DFT results

- TaNbIr [Fmmm, #69]: r2SCAN meta-GGA near-Fermi-level density of states (DOS, window half-width ≈ 0.2 eV) 0.817 states/eV per atom
- Sr2Cu3O5 [Cmmm, #65], (010) in-plane biaxial strain of +1%: BLYP near-Fermi-level density of states (DOS, window half-width ≈ 0.2 eV) 0.318 states/eV per atom
- BaCu2SnGe [I4mm, #107], (001) in-plane biaxial strain of +1.2%: DFT (PBEsol) near-Fermi-level density of states (DOS, window half-width ≈ 0.2 eV) 0.419 states/eV per atom, strain energy per atom 2.195 meV atom⁻¹, mean in-plane stress (negative in compression) 1.373 GPa
- Lu3ZrAs4 [Cmmm, #65]: optB86b-vdW near-Fermi-level density of states (DOS, window half-width ≈ 0.2 eV) 0.247 states/eV per atom
- Ga2AlN2P [P3m1], at 20 GPa: DFT (PBEsol) near-Fermi-level density of states (DOS, window half-width ≈ 0.2 eV) 0.144 states/eV per atom
- Ag2Au6GeSb [C2], on the lattice of Ag2Au6InSb: OFR2 near-Fermi-level density of states (DOS, window half-width ≈ 0.2 eV) 0.258 states/eV per atom
- Zr3In2 [R-3m, #166], at p = 2 GPa: r2SCAN meta-GGA near-Fermi-level density of states (DOS, window half-width ≈ 0.2 eV) 0.903 states/eV per atom
- Nb3Al [P4/mmm, #123]: DFT (PBEsol) near-Fermi-level density of states (DOS, window half-width ≈ 0.2 eV) 0.642 states/eV per atom, Hill-averaged shear modulus GH 64.09 GPa, Hill Young's modulus EH 170.6 GPa, c11 242.1 GPa, c12 143.4 GPa, c13 121.1 GPa
- Ti2SnS3Se3 [P3m1], -1.5% uniaxial strain along [1-100], other dimensions held: HSE06 hybrid DFT near-Fermi-level density of states (DOS, window half-width ≈ 0.2 eV) 0.066 states/eV per atom
- Sr2Pt3AuGa4 [P-4m2, #115], (001) in-plane biaxial strain of -1%: optB86b-vdW near-Fermi-level density of states (DOS, window half-width ≈ 0.2 eV) 0.500 states/eV per atom
- Ni2CuSn4 [R-3m, #166]: vdW-DF3-opt2 near-Fermi-level density of states (DOS, window half-width ≈ 0.2 eV) 0.380 states/eV per atom
- MnPd2Au [Fm-3m, #225]: DFT (PBEsol) near-Fermi-level density of states (DOS, window half-width ≈ 0.2 eV) 0.258 states/eV per atom, average band velocity magnitude at EF 6.903 10⁵ m/s, spin polarisation of the electronic states near the Fermi level 5.72 %, largest single-site spin moment (m_max) 3.881 μ_B
- Ca2Ir4InGe3 [P-4m2, #115], uniaxial [001] strain of -3.6%: HSE06 hybrid DFT near-Fermi-level density of states (DOS, window half-width ≈ 0.2 eV) 0.331 states/eV per atom, strain energy per atom 6.670 meV atom⁻¹, σ_uniaxial (tensile > 0) -3.572 GPa
- WNi7 [I4/mmm, #139]: vdW-DF-C09 near-Fermi-level density of states (DOS, window half-width ≈ 0.2 eV) 0.996 states/eV per atom
- NbSnS4 [P2/m, #10]: MS-B86bl near-Fermi-level density of states (DOS, window half-width ≈ 0.2 eV) 0.454 states/eV per atom
- CeSn [I41/amd]: WC near-Fermi-level density of states (DOS, window half-width ≈ 0.2 eV) 3.455 states/eV per atom, average band velocity magnitude at EF 1.138 10⁵ m/s, spin polarisation of the electronic states near the Fermi level 57.62 %, largest single-site spin moment (m_max) 0.495 μ_B
- CGeSi3 [C2/m, #12], at p = 16 GPa: DFT (PBEsol) near-Fermi-level density of states (DOS, window half-width ≈ 0.2 eV) 0.221 states/eV per atom
- Hf2S2SeTe [Cm, #8], at p = 4 GPa: r2SCAN meta-GGA near-Fermi-level density of states (DOS, window half-width ≈ 0.2 eV) 0.057 states/eV per atom
- Ge3Si3C4 [Imm2], +2.25% shear strain between [010] and [100]: r²SCAN+D3(BJ) near-Fermi-level density of states (DOS, window half-width ≈ 0.2 eV) 0.116 states/eV per atom
- Hf2TaSe6 [R-3], +1.6% biaxial strain in the (0001) plane, other dimensions held: OFR2 near-Fermi-level density of states (DOS, window half-width ≈ 0.2 eV) 0.470 states/eV per atom
- IrPt2PdSi4 [Pm, #6]: r²SCAN+rVV10 near-Fermi-level density of states (DOS, window half-width ≈ 0.2 eV) 0.218 states/eV per atom
- SrTi2ZrO6 [P4/mmm, #123]: DFT (PBEsol) near-Fermi-level density of states (DOS, window half-width ≈ 0.2 eV) 0.493 states/eV per atom
- ZnGa2Se4 [R3m, #160]: r²SCAN+D3(BJ) near-Fermi-level density of states (DOS, window half-width ≈ 0.2 eV) 0.090 states/eV per atom
- Zr3W2 [I4/mmm, #139], uniaxial [001] strain of +0.8%: r2SCAN meta-GGA near-Fermi-level density of states (DOS, window half-width ≈ 0.2 eV) 1.396 states/eV per atom, strain energy per atom 0.201 meV atom⁻¹, σ_uniaxial (tensile > 0) 0.616 GPa
- V6RhPd [Pm-3, #200]: OFR2 near-Fermi-level density of states (DOS, window half-width ≈ 0.2 eV) 1.152 states/eV per atom
- CoPd2PtSe6 [R-3, #148]: HISS near-Fermi-level density of states (DOS, window half-width ≈ 0.2 eV) 0.343 states/eV per atom
- C15 HfW2: rVV10+SOC near-Fermi-level density of states (DOS, window half-width ≈ 0.2 eV) 0.454 states/eV per atom
- Ti2AlO [P63/mmc, #194]: GAM near-Fermi-level density of states (DOS, window half-width ≈ 0.2 eV) 0.677 states/eV per atom
- Sr2CrO3H [Immm]: rMS-RPBEl (remark: not the ground state) near-Fermi-level density of states (DOS, window half-width ≈ 0.2 eV) 0.143 states/eV per atom, spin polarisation of the electronic states near the Fermi level 100 %, largest single-site spin moment (m_max) 2.760 μ_B
- NiAl3 [Pmmm, #47], (001) biaxial strain, ε∥ = +1.6%, ε⊥ = 0: DFT-LDA near-Fermi-level density of states (DOS, window half-width ≈ 0.2 eV) 0.394 states/eV per atom, average band velocity magnitude at EF 7.818 10⁵ m/s, strain energy per atom 5.866 meV atom⁻¹, mean in-plane stress (negative in compression) 4.152 GPa
- Y3RuPb3Ge2 [P-62m, #189], lattice fixed to that of Y3RuGa3Ge2: HSE06 hybrid DFT (remark: doubtful) near-Fermi-level density of states (DOS, window half-width ≈ 0.2 eV) 0.348 states/eV per atom
- Sc3PtAu2 [P4/mmm, #123], lattice fixed to that of Sc3PtNi2: optB88-vdW+SOC (remark: doubtful) near-Fermi-level density of states (DOS, window half-width ≈ 0.2 eV) 0.716 states/eV per atom